Computed values

At the r2SCAN with spin–orbit coupling level, conduction electrons in NiPt2Se6 [C2/m] (remark: The undoped crystal's own electrons and holes change the coefficient by 10 μV/K or more up to 10²⁰ per cm³ at 300 K, up to 10²¹ at 600 K and up to 10²¹ at 900 K, and the second set's often at heavier doping and lower temperature too. Those values hang on the overlap, and on giving electrons and holes the same relaxation time. r2SCAN can close a real gap. HSE06 gives these bands a gap of 0.11 eV) shows a Seebeck coefficient at 600 K (doping 1e+18 per cm³) of -72 μV/K, a Seebeck coefficient at 600 K (doping 1e+19 per cm³) of -74 μV/K, a Seebeck coefficient at 600 K (doping 1e+20 per cm³) of -88 μV/K and a Seebeck coefficient at 600 K (doping 1e+21 per cm³) of -97 μV/K.

According to HSE06 with spin–orbit coupling, conduction electrons in Ba2P2Si [P21/c] has a Seebeck coefficient at 600 K (doping 1e+18 per cm³) of -555 μV/K, a Seebeck coefficient at 600 K (doping 1e+19 per cm³) of -359 μV/K, a Seebeck coefficient at 600 K (doping 1e+20 per cm³) of -177 μV/K and a Seebeck coefficient at 600 K (doping 1e+21 per cm³) of -56 μV/K.

At the r2SCAN with spin–orbit coupling level, electrons in TlDySe2 [R-3m] shows a Seebeck coefficient at 600 K (doping 1e+18 per cm³) of -747 μV/K, a Seebeck coefficient at 600 K (doping 1e+19 per cm³) of -549 μV/K, a Seebeck coefficient at 600 K (doping 1e+20 per cm³) of -353 μV/K and a Seebeck coefficient at 600 K (doping 1e+21 per cm³) of -169 μV/K.

At the r2SCAN with spin–orbit coupling level, conduction electrons in Ga2SrTe4 [I422] (remark: The undoped crystal's own electrons and holes change the coefficient by 10 μV/K or more up to 10¹⁸ per cm³ at 600 K and up to 10¹⁹ at 900 K, and the second set's often at heavier doping and lower temperature too. Those values hang on the gap, and on giving electrons and holes the same relaxation time. r2SCAN usually makes a gap too narrow. HSE06 gives these bands a gap of 0.71 eV) shows a Seebeck coefficient at 600 K (doping 1e+18 per cm³) of -321 μV/K, a Seebeck coefficient at 600 K (doping 1e+19 per cm³) of -201 μV/K and a Seebeck coefficient at 600 K (doping 1e+20 per cm³) of -65 μV/K.

At the r2SCAN with spin–orbit coupling level, free holes in BSe3Tl3 [P21/m] (remark: The undoped crystal's own electrons and holes change the coefficient by 10 μV/K or more up to 10¹⁸ per cm³ at 900 K, and the second set's often at heavier doping and lower temperature too. Those values hang on the gap, and on giving electrons and holes the same relaxation time. r2SCAN usually makes a gap too narrow. HSE06 gives these bands a gap of 1.10 eV) shows a Seebeck coefficient at 600 K (doping 1e+18 per cm³) of 570 μV/K, a Seebeck coefficient at 600 K (doping 1e+19 per cm³) of 373 μV/K, a Seebeck coefficient at 600 K (doping 1e+20 per cm³) of 187 μV/K and a Seebeck coefficient at 600 K (doping 1e+21 per cm³) of 69 μV/K.

At the HSE06 with spin–orbit coupling level, free holes in layered perovskite La2Na2O10Ti3 shows a Seebeck coefficient at 600 K (doping 1e+18 per cm³) of 823 μV/K, a Seebeck coefficient at 600 K (doping 1e+19 per cm³) of 624 μV/K, a Seebeck coefficient at 600 K (doping 1e+20 per cm³) of 426 μV/K and a Seebeck coefficient at 600 K (doping 1e+21 per cm³) of 231 μV/K.

According to r2SCAN with spin–orbit coupling, electrons in Y2Ge2O7 [C2/m] has a Seebeck coefficient at 600 K (doping 1e+18 per cm³) of -484 μV/K, a Seebeck coefficient at 600 K (doping 1e+19 per cm³) of -289 μV/K and a Seebeck coefficient at 600 K (doping 1e+20 per cm³) of -117 μV/K.

At the r2SCAN with spin–orbit coupling level, conduction electrons in scandium(III) telluride (Sc2Te3) [R-3] (remark: The undoped crystal's own electrons and holes change the coefficient by 10 μV/K or more up to 10¹⁹ per cm³ at 300 K, up to 10²⁰ at 600 K and up to 10²⁰ at 900 K, and the second set's often at heavier doping and lower temperature too. Those values, of which some even have their sign reversed, hang on the gap, and on giving electrons and holes the same relaxation time. r2SCAN usually makes a gap too narrow. HSE06 gives these bands a gap of 0.56 eV) shows a Seebeck coefficient at 600 K (doping 1e+18 per cm³) of 111 μV/K, a Seebeck coefficient at 600 K (doping 1e+19 per cm³) of 28 μV/K, a Seebeck coefficient at 600 K (doping 1e+20 per cm³) of -278 μV/K and a Seebeck coefficient at 600 K (doping 1e+21 per cm³) of -122 μV/K.

According to r2SCAN with spin–orbit coupling, free holes in ordered Ba1.5Sr0.5YSbO6 [R3] has a Seebeck coefficient at 600 K (doping 1e+18 per cm³) of 807 μV/K, a Seebeck coefficient at 600 K (doping 1e+19 per cm³) of 609 μV/K, a Seebeck coefficient at 600 K (doping 1e+20 per cm³) of 410 μV/K and a Seebeck coefficient at 600 K (doping 1e+21 per cm³) of 212 μV/K.

According to HSE06 with spin–orbit coupling, conduction electrons in lithium hexafluoroarsenate (LiAsF6) [R-3] has a Seebeck coefficient at 600 K (doping 1e+18 per cm³) of -598 μV/K, a Seebeck coefficient at 600 K (doping 1e+19 per cm³) of -400 μV/K, a Seebeck coefficient at 600 K (doping 1e+20 per cm³) of -210 μV/K and a Seebeck coefficient at 600 K (doping 1e+21 per cm³) of -69 μV/K.

According to HSE06 with spin–orbit coupling, conduction electrons in palladium(II) selenide (PdSe) [P42/m] has a Seebeck coefficient at 600 K (doping 1e+18 per cm³) of -160 μV/K, a Seebeck coefficient at 600 K (doping 1e+19 per cm³) of -226 μV/K and a Seebeck coefficient at 600 K (doping 1e+20 per cm³) of -97 μV/K.

According to HSE06 with spin–orbit coupling, conduction electrons in ordered Sn0.75Ge0.25O2 [Immm] has a Seebeck coefficient at 600 K (doping 1e+18 per cm³) of -398 μV/K, a Seebeck coefficient at 600 K (doping 1e+19 per cm³) of -208 μV/K and a Seebeck coefficient at 600 K (doping 1e+20 per cm³) of -67 μV/K.

At the r2SCAN with spin–orbit coupling level, free holes in AlBiO3 [R3m] shows a Seebeck coefficient at 600 K (doping 1e+18 per cm³) of 677 μV/K, a Seebeck coefficient at 600 K (doping 1e+19 per cm³) of 480 μV/K, a Seebeck coefficient at 600 K (doping 1e+20 per cm³) of 291 μV/K and a Seebeck coefficient at 600 K (doping 1e+21 per cm³) of 167 μV/K.

At the HSE06 level, holes in ErH3 [P-3c1] shows a Seebeck coefficient at 600 K (doping 1e+18 per cm³) of 59 μV/K, a Seebeck coefficient at 600 K (doping 1e+19 per cm³) of 192 μV/K and a Seebeck coefficient at 600 K (doping 1e+20 per cm³) of 89 μV/K.

According to HSE06 with spin–orbit coupling, free holes in ordered Mg0.875Cd0.0625Zn0.0625O [Pmmm] has a Seebeck coefficient at 600 K (doping 1e+18 per cm³) of 585 μV/K, a Seebeck coefficient at 600 K (doping 1e+19 per cm³) of 386 μV/K, a Seebeck coefficient at 600 K (doping 1e+20 per cm³) of 189 μV/K and a Seebeck coefficient at 600 K (doping 1e+21 per cm³) of 29 μV/K.

According to HSE06 with spin–orbit coupling, free holes in alpha-Na2O3Pt has a Seebeck coefficient at 600 K (doping 1e+18 per cm³) of 799 μV/K, a Seebeck coefficient at 600 K (doping 1e+19 per cm³) of 600 μV/K, a Seebeck coefficient at 600 K (doping 1e+20 per cm³) of 402 μV/K and a Seebeck coefficient at 600 K (doping 1e+21 per cm³) of 205 μV/K.

According to HSE06 with spin–orbit coupling, free holes in O20Sn7Ti3 [Cmmm] has a Seebeck coefficient at 600 K (doping 1e+18 per cm³) of 638 μV/K, a Seebeck coefficient at 600 K (doping 1e+19 per cm³) of 440 μV/K, a Seebeck coefficient at 600 K (doping 1e+20 per cm³) of 248 μV/K and a Seebeck coefficient at 600 K (doping 1e+21 per cm³) of 93 μV/K.

According to r2SCAN with spin–orbit coupling, holes in AgNO3 [Pbca] has a Seebeck coefficient at 600 K (doping 1e+18 per cm³) of 705 μV/K, a Seebeck coefficient at 600 K (doping 1e+19 per cm³) of 507 μV/K, a Seebeck coefficient at 600 K (doping 1e+20 per cm³) of 310 μV/K and a Seebeck coefficient at 600 K (doping 1e+21 per cm³) of 124 μV/K.

At the HSE06 with spin–orbit coupling level, free holes in palladium selenate (PdSeO4) [C2/c] shows a Seebeck coefficient at 600 K (doping 1e+18 per cm³) of 795 μV/K, a Seebeck coefficient at 600 K (doping 1e+19 per cm³) of 597 μV/K, a Seebeck coefficient at 600 K (doping 1e+20 per cm³) of 399 μV/K and a Seebeck coefficient at 600 K (doping 1e+21 per cm³) of 202 μV/K.

At the r2SCAN with spin–orbit coupling level, conduction electrons in anti-Ruddlesden-Popper Ca4OP2 shows a Seebeck coefficient at 600 K (doping 1e+18 per cm³) of -466 μV/K, a Seebeck coefficient at 600 K (doping 1e+19 per cm³) of -272 μV/K and a Seebeck coefficient at 600 K (doping 1e+20 per cm³) of -108 μV/K.

According to r2SCAN with spin–orbit coupling, electrons in Sr2Hf7O16 [R-3] has a Seebeck coefficient at 600 K (doping 1e+18 per cm³) of -750 μV/K, a Seebeck coefficient at 600 K (doping 1e+19 per cm³) of -552 μV/K, a Seebeck coefficient at 600 K (doping 1e+20 per cm³) of -353 μV/K and a Seebeck coefficient at 600 K (doping 1e+21 per cm³) of -158 μV/K.

According to HSE06 with spin–orbit coupling, free holes in lithium tantalate (LiTaO3) [Cmcm] has a Seebeck coefficient at 600 K (doping 1e+18 per cm³) of 763 μV/K, a Seebeck coefficient at 600 K (doping 1e+19 per cm³) of 565 μV/K, a Seebeck coefficient at 600 K (doping 1e+20 per cm³) of 368 μV/K and a Seebeck coefficient at 600 K (doping 1e+21 per cm³) of 187 μV/K.

At the HSE06 with spin–orbit coupling level, electrons in Ca2ZnPN [P21/m] shows a Seebeck coefficient at 600 K (doping 1e+18 per cm³) of -703 μV/K, a Seebeck coefficient at 600 K (doping 1e+19 per cm³) of -505 μV/K, a Seebeck coefficient at 600 K (doping 1e+20 per cm³) of -309 μV/K and a Seebeck coefficient at 600 K (doping 1e+21 per cm³) of -130 μV/K.

According to r2SCAN with spin–orbit coupling, conduction electrons in Bi2CaF12 [P-1] has a Seebeck coefficient at 600 K (doping 1e+18 per cm³) of -603 μV/K, a Seebeck coefficient at 600 K (doping 1e+19 per cm³) of -406 μV/K, a Seebeck coefficient at 600 K (doping 1e+20 per cm³) of -215 μV/K and a Seebeck coefficient at 600 K (doping 1e+21 per cm³) of -59 μV/K.